Calculations on ScTiHf2Pd12 in I4/mmm with SCAN (remark: doubtful: it includes the strain energy of another functional's geometry) yield a formation energy from the elements of -0.89 eV/atom.

Calculations on orthorhombic MgZn$_{3}$Se$_{2}$Te$_{2}$ in Cmm2, #35 with r²SCAN-L yield a formation energy from the elements of -0.77 eV/atom.

With HSE06, we obtain for monoclinic Pb$_{2}$HgSnTeSe$_{3}$ in Pm, #6 (remark: doubtful: it includes the strain energy of another functional's geometry) a formation energy from the elements of -0.39 eV/atom.

Calculations on hexagonal MgScNi in P$\bar{6}$2m, #189 with PBEsol yield a formation energy from the elements of -0.25 eV/atom.

With PBEsol, we obtain for cubic Ba$_{4}$SO$_{3}$ in P$\bar{4}$3m, #215 a formation energy from the elements of -2.30 eV/atom.

With r²SCAN+SOC, we obtain for PdAuIn2 in P-3m1 (remark: doubtful: it includes the strain energy of another functional's geometry) a formation energy from the elements of -0.42 eV/atom.

With RPA@r²SCAN, we obtain for orthorhombic V$_{3}$WIr$_{4}$ in Imm2, #44 a formation energy from the elements of -0.49 eV/atom.

With PET-OMat-S (machine-learned potential), we obtain for cubic V$_{4}$CuTe$_{8}$ in F$\bar{4}$3m, #216 a formation energy from the elements of -0.32 eV/atom.

With BEEF-vdW, we obtain for orthorhombic Cs$_{4}$Pb$_{2}$Cl$_{4}$I$_{3}$Br in Amm2, #38 a formation energy from the elements of -1.68 eV/atom.

With PBEsol, we obtain for rhombohedral Ba$_{2}$PtCuZn$_{6}$ in R$\bar{3}$m, #166 a formation energy from the elements of -0.28 eV/atom.

Calculations on tetragonal InGaBi$_{2}$ in I$\bar{4}$2d, #122 with PET-MAD-S 1.6 (machine-learned potential) yield a formation energy from the elements of -0.06 eV/atom.

Calculations on monoclinic Ti$_{2}$Pt$_{6}$Cu$_{3}$Ag in Cm, #8 with PET-OMAD-S (machine-learned potential) yield a formation energy from the elements of -0.54 eV/atom.

With PET-OMat-S (machine-learned potential), we obtain for monoclinic HfTi$_{2}$Ru$_{6}$Fe$_{3}$C$_{3}$ in C2/m, #12 a formation energy from the elements of -0.27 eV/atom.

Calculations on tetragonal Pt$_{4}$Au$_{5}$ in I4/mmm, #139 with SG4 (remark: doubtful: it includes the strain energy of another functional's geometry) yield a formation energy from the elements of 0.06 eV/atom.

Calculations on orthorhombic Y$_{3}$Ir in Pnma, #62 with PET-OMat-S (machine-learned potential) yield a formation energy from the elements of -0.58 eV/atom.

Calculations on PdAu8Zn6 in R-3 with HSE06 (remark: doubtful: it includes the strain energy of another functional's geometry) yield a formation energy from the elements of -0.17 eV/atom.